According to r2SCAN with spin–orbit coupling, CoNi2ZnN (P4/mmm) has an orbital magnetic moment of cobalt with spins along the a axis of 0.027 μ_B.
At the r2SCAN with spin–orbit coupling level, Ni8RhSc3 (#160) shows a Rh orbital moment for magnetization along the c axis of 0.061 μ_B and an orbital magnetic moment of rhodium with spins along the a axis of 0.060 μ_B.
According to r2SCAN with spin–orbit coupling, Cl8CrNa6 (#139) has an orbital magnetic moment of chromium with spins along the a axis of -0.008 μ_B.
At the r2SCAN with spin–orbit coupling level, Cu5Ni6Pd (#71) shows an orbital magnetic moment of palladium with spins along the a axis of 0.018 μ_B and a Pd orbital moment for magnetization along the c axis of 0.017 μ_B.
According to r2SCAN with spin–orbit coupling, Cs2MnSnBr6 (Fm-3m) has a m_orb(Mn) for M ∥ [1 1 −1] of 0.015 μ_B and a m_orb(Mn) for M ∥ [1 −1 0] of 0.015 μ_B.
At the r2SCAN with spin–orbit coupling level, Co9LaTa2 (#166) shows a La orbital moment for magnetization along the c axis of -0.025 μ_B, a Ta orbital moment for magnetization along the c axis of 0.001 μ_B and an orbital magnetic moment of lanthanum with spins along the a axis of -0.025 μ_B.
At the r2SCAN with spin–orbit coupling level, TiNi9Ga2 (P4/mmm) shows a Ti orbital moment for magnetization along the c axis of -0.002 μ_B and an orbital magnetic moment of titanium with spins along the a axis of -0.002 μ_B.
At the r2SCAN with spin–orbit coupling level, AlFeMn2 (#25) shows an orbital magnetic moment of iron with spins along the a axis of 0.054 μ_B, an orbital magnetic moment of aluminum with spins along the a axis of -0.002 μ_B, an orbital moment μ_L of Fe for b-axis magnetisation of 0.052 μ_B and an orbital moment μ_L of Al for b-axis magnetisation of -0.001 μ_B.
At the r2SCAN with spin–orbit coupling level, Mg4MnSe5 (#12) shows an orbital magnetic moment of manganese with spins along [1 0.05 −0.99] of 0.012 μ_B and an orbital magnetic moment of manganese with spins along [0.66 −0.11 1] of 0.012 μ_B.
According to r2SCAN with spin–orbit coupling, Bi2MnO6Sn (#146) has an orbital magnetic moment of manganese with spins along [0.76 0.41 1] of 0.002 μ_B and an orbital magnetic moment of manganese with spins along [−0.11 1 0.01] of 0.003 μ_B.
According to r2SCAN with spin–orbit coupling, Co2In2PdSc5 (#127) has a Co orbital moment for magnetization along the c axis of 0.029 μ_B.
According to r2SCAN with spin–orbit coupling, O3Rb3Ru (#63) has a Ru orbital moment for magnetization along the c axis of 0.055 μ_B and an orbital moment μ_L of Ru for b-axis magnetisation of 0.055 μ_B.
According to r2SCAN with spin–orbit coupling, FeGe2Ni9 (#123) has a Fe orbital moment for magnetization along the c axis of 0.050 μ_B and an orbital magnetic moment of iron with spins along the a axis of 0.048 μ_B.
According to r2SCAN with spin–orbit coupling, CoPt5 (#65) has a Co orbital moment for magnetization along the c axis of 0.039 μ_B and an orbital magnetic moment of cobalt with spins along the a axis of 0.054 μ_B.
According to r2SCAN with spin–orbit coupling, B2CoMn (#26) has an orbital moment μ_L of Mn for b-axis magnetisation of 0.011 μ_B and an orbital magnetic moment of manganese with spins along the a axis of 0.015 μ_B.
According to r2SCAN with spin–orbit coupling, CrNTi (#129) has a Cr orbital moment for magnetization along the c axis of -0.010 μ_B and an orbital magnetic moment of chromium with spins along the a axis of -0.007 μ_B.
At the r2SCAN with spin–orbit coupling level, B6Cr2V (#191) shows a Cr orbital moment for magnetization along the c axis of -0.010 μ_B.
At the r2SCAN with spin–orbit coupling level, CoMgRuSn (#216) shows a m_orb(Co) for M ∥ [1 −1 1] of 0.049 μ_B and a m_orb(Ru) for M ∥ [1 −1 1] of 0.012 μ_B.
At the r2SCAN with spin–orbit coupling level, Fe8Ta3Ti (#160) shows a Ti orbital moment for magnetization along the c axis of -0.045 μ_B and an orbital magnetic moment of titanium with spins along the a axis of -0.041 μ_B.
According to r2SCAN with spin–orbit coupling, Br5Fr2Mn (#107) has an orbital magnetic moment of manganese with spins along the a axis of 0.031 μ_B.
According to r2SCAN with spin–orbit coupling, Ni2PtV (#139) has a V orbital moment for magnetization along the c axis of 0.027 μ_B.
At the r2SCAN with spin–orbit coupling level, Ca3EuBr8 (R-3m) shows a Eu orbital moment for magnetization along the c axis of -0.008 μ_B and an orbital magnetic moment of europium with spins along the a axis of -0.008 μ_B.
According to r2SCAN with spin–orbit coupling, MnNi9Zn2 (#123) has a Mn orbital moment for magnetization along the c axis of 0.014 μ_B and an orbital magnetic moment of manganese with spins along the a axis of 0.014 μ_B.
At the r2SCAN with spin–orbit coupling level, HfFe3Zn9 (C2/m) shows an orbital magnetic moment of hafnium with spins along [1 0 0.38] of 0.002 μ_B and an orbital moment μ_L of Hf for b-axis magnetisation of 0.021 μ_B.
At the r2SCAN with spin–orbit coupling level, Ni2Pd3Pt2 (#12) shows an orbital magnetic moment of nickel with spins along [0.10 0 1] of 0.041 μ_B, an orbital magnetic moment of platinum with spins along [0.10 0 1] of 0.136 μ_B and an orbital moment μ_L of Ni for b-axis magnetisation of 0.041 μ_B.
At the r2SCAN with spin–orbit coupling level, CaCl6Tc (#12) shows an orbital magnetic moment of technetium with spins along [1 0 0.71] of -0.019 μ_B and an orbital moment μ_L of Tc for b-axis magnetisation of -0.019 μ_B.
According to r2SCAN with spin–orbit coupling, MnPt5Zn4 (#123) has a Mn orbital moment for magnetization along the c axis of 0.031 μ_B and an orbital magnetic moment of manganese with spins along the a axis of 0.025 μ_B.
At the r2SCAN with spin–orbit coupling level, Co5P2Y (#71) shows an orbital magnetic moment of yttrium with spins along [0.55 1 0] of -0.001 μ_B and an orbital magnetic moment of yttrium with spins along [1 −0.18 0] of -0.005 μ_B.
According to r2SCAN with spin–orbit coupling, YFeB2 (Pnma) has an orbital moment μ_L of Fe for b-axis magnetisation of 0.044 μ_B.
According to r2SCAN with spin–orbit coupling, LaSc2Co (P4/mmm) has a La orbital moment for magnetization along the c axis of 0.004 μ_B, a Sc orbital moment for magnetization along the c axis of -0.007 μ_B and an orbital magnetic moment of cobalt with spins along the a axis of 0.050 μ_B.
According to r2SCAN with spin–orbit coupling, AsFeNi6 (#123) has a Fe orbital moment for magnetization along the c axis of 0.051 μ_B and an orbital magnetic moment of iron with spins along the a axis of 0.050 μ_B.
At the r2SCAN with spin–orbit coupling level, Hf2MnNi9 (P4/mmm) shows a Mn orbital moment for magnetization along the c axis of 0.018 μ_B and an orbital magnetic moment of manganese with spins along the a axis of 0.017 μ_B.